| formula | system | theory | mean bond length from Mn to the ligand's ring N [Å] | mean bond length from Mn to water [Å] | number of hydrogen bonds donated to the outer waters | number of hydrogen bonds accepted from the outer waters |
|---|---|---|---|---|---|---|
| aqueous [Mn(CH2N5)2(H2O)4] | octahedral, sextet, ligand bound by 2 ring N; ligand, in any protonation state: 5-aminotetrazolate | B3LYP-D4/C-PCM with 12 explicit outer waters | 2.208 | 2.273 | 6 | 7 |